| formula | space group | case | method | remark | result | expt. |
|---|---|---|---|---|---|---|
| SrHgPb | P6<sub>3</sub>mc, no. 186 | - | r²SCAN | doubtful | density of states within about 0.2 eV of the Fermi energy 0.206 states/eV per atom | - |
| MgCu5 | F-43m | Zn substituting for Mg, 1 in 4 | r²SCAN | - | unit-cell parameter a 6.759 Å; average bond length at the dopant site (16 nearest neighbors) 2.808 Å; change in average atomic volume -1.005 % | - |
| nickel aluminate (NiAl<sub>2</sub>O<sub>4</sub>) | I4<sub>1</sub>/amd, no. 141 | point defect Au<sub>Ni</sub>, 1-in-4 replacement | PBEsol | - | ΔE<sub>sub</sub> 2.73 eV | - |
| Rb<sub>2</sub>MgFeH<sub>6</sub> | P-3m1, no. 164 | (11-20) surface, 6.0 Å slab | r²SCAN | - | E<sub>vac</sub> − E<sub>CBM</sub> 1.19 eV | - |
| FeCo<sub>2</sub>Pt<sub>5</sub>Ni<sub>2</sub> | P2/m, no. 10 | (110) surface, 6.9 Å slab | r²SCAN | - | work function φ 4.87 eV | - |
| Sc3Cu4Sn2 | P31m | - | HSE06 | - | density of states within about 0.4 eV of the Fermi energy 0.440 states/eV per atom | - |
| TiIr<sub>8</sub> | I4/mmm, no. 139 | - | PBEsol | without LO-TO splitting | highest optical phonon frequency at Γ 277 1/cm | - |
| LiMgBN2 | I-4m2 | - | HSE06 | - | unit-cell parameter a 3.770 Å; cell length c 8.860 Å; mass per unit volume 1.848 g/cm^3; average nearest-neighbour interatomic distance 1.633 Å; minimum nearest-neighbour distance 1.334 Å | LiMgBN2 (tetragonal): density 1.81 g/cm³ (X-ray density) |
| wolframite-type gallium niobate | - | - | HISS+SOC | - | calculated smallest direct gap 5.753 eV | - |
| Cr5Ir | P4/mmm | - | PBEsol | - | unit-cell parameter a 2.817 Å; cell length c 8.836 Å; mass per unit volume 10.71 g/cm^3; average nearest-neighbour interatomic distance 2.439 Å; minimum nearest-neighbour distance 2.397 Å | - |
| Ir2NiO6 | P42/mnm | - | PET-OMat-S (machine-learned potential) | - | G<sub>H</sub> 93.83 GPa; Young's modulus (Voigt–Reuss–Hill average) 246.2 GPa; elastic stiffness constant C<sub>11</sub> 264.2 GPa; elastic stiffness constant C<sub>12</sub> 189.1 GPa; elastic stiffness constant C<sub>13</sub> 160.3 GPa; elastic stiffness constant C<sub>33</sub> 454.1 GPa | - |
| Mg<sub>5</sub>Pd<sub>4</sub>Sn | P4/mmm, no. 123 | point defect Ca<sub>Mg</sub> (site 3 of 3), 1-in-20 replacement | r²SCAN | - | density of states within about 0.4 eV of the Fermi energy 0.297 states/eV per atom | - |
| cubic gallium phosphide | - | point defect Bi<sub>P</sub>, 1-in-16 replacement | MS-B86bl | doubtful: it includes the strain energy of another functional's geometry | ΔE<sub>sub</sub> 1.71 eV | - |
| BiSbSeTe<sub>2</sub> | R-3m, no. 166 | two-dimensional structure, 2-layer slab | r²SCAN+D4 | - | calculated band gap E<sub>g</sub> 0.66 eV | - |
| Ru<sub>2</sub>Pt<sub>2</sub>NiAl<sub>5</sub> | P4/mmm, no. 123 | point defect V<sub>Ru</sub>[0], supercell size: 40 atoms, reference: pure elements | r²SCAN+SOC | - | defect formation energy 1.78 eV | - |
| Ti<sub>3</sub>RuZn<sub>2</sub> | P4/mmm, no. 123 | - | MACE-MPA-0 (machine-learned potential) | - | elastic stiffness constant C<sub>44</sub> 82.11 GPa; Poisson's ratio from the Hill-averaged bulk and shear moduli 0.295; polycrystalline longitudinal elastic wave velocity v<sub>l</sub> 5.667 km s⁻¹; polycrystalline shear wave velocity 3.058 km s⁻¹; θ<sub>D</sub> from elastic constants 410.2 K | - |
| A15 Cr<sub>3</sub>Ir | - | point defect Zn<sub>Ir</sub>, 1-in-8 replacement | optB88-vdW | doubtful: it includes the strain energy of another functional's geometry | ΔE<sub>sub</sub> 0.92 eV | - |
| Zr2CuZn6 | P-3m1 | (10-10) surface, 9.3 Å film | r²SCAN+SOC | - | work function φ 3.82 eV | - |
| V2MoSi2 | P4/mbm | - | r²SCAN | - | volume per atom 13.4 Å^3/atom | - |
| In<sub>3</sub>Ga<sub>2</sub>AlAs<sub>6</sub> | P1, no. 1 | point defect S<sub>As</sub> (site 1 of 3), 1-in-18 replacement | vdW-DF3-opt2 | doubtful: it includes the strain energy of another functional's geometry | ΔE<sub>sub</sub> -0.33 eV | - |
| ZrTa2 | P63/mmc | (10-10) surface, 14.4 Å film | r²SCAN | - | density of states within about 0.2 eV of the Fermi energy 1.375 states/eV per atom | - |
| Mg<sub>3</sub>Ag<sub>4</sub>Al | R-3m, no. 166 | - | HISS | - | density of states within about 0.4 eV of the Fermi energy 0.222 states/eV per atom | - |
| Na<sub>2</sub>PtS<sub>2</sub> | Immm, no. 71 | (010) surface, 6.6 Å slab | r²SCAN | - | E<sub>vac</sub> − E<sub>CBM</sub> 3.16 eV | - |
| Bi2In2Sb2Te9 | C2/m | sheet, 2 layers | r²SCAN+D3(BJ) | - | ionisation energy 5.20 eV | - |